First-principles data

Y6CuSe3S2 in C2/m by r²SCAN => shortest interatomic distance 2.737 Å
Mg4Pt2GaGe in P-6m2, no. 187 by r²SCAN => a-axis length 4.368 Å, cell parameter along the c axis 8.543 Å, theoretical density 7.407 g/cc, mean nearest-neighbour (NN) spacing 2.666 Å, shortest interatomic distance 2.522 Å
MgHf3N in Cmcm, no. 63, As substituting for N (As_{N}), 25% As doping by r²SCAN+SOC => average DOS within approximately ±0.4 eV of the Fermi level 0.520 states/eV per atom
Al5PAsSb3 in R3m, no. 160 by MACE-MPA-0 (machine-learned potential) (remark: without LO-TO splitting) => maximum zone-center phonon frequency (no LO-TO splitting) 390 1/cm
Zr2Ti5N7 in I4/mmm, no. 139, W substituting for Ti (W_{Ti}) (site 3 of 3), 20% W doping by r²SCAN => a-axis length 3.091 Å, cell parameter along the c axis 30.46 Å, average of the 6 shortest interatomic distances from the doping site 2.166 Å, relative variation of the volume per atom 0.577 %
TaRuRh2 in P4/mmm, neutral H interstitial, 32-atom cell by r²SCAN => average DOS within approximately ±0.4 eV of the Fermi level 0.670 states/eV per atom
CsSnS3(110) surface in P-1, no. 2, slab thickness = 7.2 Å by HSE => calculated E_gap 3.16 eV [experiment: bulk CsSnS3 (triclinic, P-1): band gap = 2.44 eV]
TaMoS3Se in P3m1, no. 156 by SG4 => average DOS within approximately ±0.4 eV of the Fermi level 0.351 states/eV per atom
La3NiAl5 in P31m, no. 157, neutral Ni-on-Al antisite defect (Ni_{Al}) (9-fold site), 27-atom supercell by HLE17 => average DOS within approximately ±0.4 eV of the Fermi level 1.003 states/eV per atom
Ba2MgPd4Sb3 in P-4m2, neutral C interstitial, 30-atom cell, from the pure elements by GGA-PBEsol => energy of formation 2.94 eV
HfTi2ZrO8 in I-4, no. 82 by PBEsol+U (remark: doubtful: the cell and its end members may not have kept one structure) => E_mix (ref. Hf3ZrO8 and Ti3ZrO8, both I-42m) -48.45 meV/atom
PdPS in Pbcn, no. 60, sheet, 1L by HISS => ionization potential 6.83 eV
Hf2Ti2Cr3N7 in R3m, no. 160 by BLYP => average DOS within approximately ±0.4 eV of the Fermi level 0.322 states/eV per atom, near-E_F spin polarization -31.57 %, largest local magnetic moment (spin contribution) 2.194 μB
BaCeN2(11-20) surface in P63/mmc, no. 194, slab thickness = 3.6 Å by r²SCAN => calculated E_gap 0.75 eV
Mn2CoAl in F-43m, no. 216, Ge substituting for Co (Ge_{Co}), on 1 of 8 sublattice sites by r²SCAN (remark: doubtful: the run may have ended in a false, metastable or unconverged electronic or spin state) => energy of substitution 1.04 eV
Ba2OsHO6 in Cm, no. 8, neutral vacant O site (Vac_{O}) (site 5 of 5), 30-atom supercell by r²SCAN (remark: not the ground state) => calculated widest gap in the density of states around E_F 0.952 eV, calculated energy gap between occupied and unoccupied states 0.000 eV
Zr2Se3Te in C2/m, no. 12 by r²SCAN+D3(BJ) => ΔH_f -1.44 eV/atom
AuCoS2(10-10) surface in R-3m, no. 166, slab thickness = 5.7 Å by GGA-PBEsol => mean nearest-neighbour (NN) spacing 2.193 Å, slab thickness between the outermost nuclei 5.650 Å, shortest interatomic distance 2.062 Å
SrAl4O7 in C2/c, no. 15, Hf substituting for Al (Hf_{Al}) (site 2 of 2), on 1 of 8 sublattice sites by HSE => calculated widest gap in the density of states around E_F 3.663 eV, calculated energy gap between occupied and unoccupied states 0.826 eV, total magnetic moment per cell 1 μB, largest local magnetic moment (spin contribution) 0.106 μB [experiment: SrAl4O7 (C2/c): optical gap = 5.11 eV (powder, doped with 15% Dy3+, combustion synthesis, UV absorption)]
Ru4Rh3 in P63/m, no. 176, neutral vacant Ru site (Vac_{Ru}) (next to 5 Rh and 7 Ru), 28-atom supercell, Ru-rich conditions by r²SCAN => energy of formation 2.15 eV
TiNb2WCo2 in I4mm, no. 107 by WC => average DOS within approximately ±0.4 eV of the Fermi level 1.110 states/eV per atom
V9Cu(010) surface in Cmmm, no. 65, slab thickness = 4.0 Å by HSE => WF 4.42 eV
Ba2SrNBi in P4/mmm, neutral Sr vacancy, 30-atom cell, from the pure elements by r²SCAN+D3(BJ)-ATM (remark: doubtful) => energy of formation 2.34 eV
La3Al2 in P4/mbm, no. 127 by PET-OMat-S (machine-learned potential) => ΔH_f -0.28 eV/atom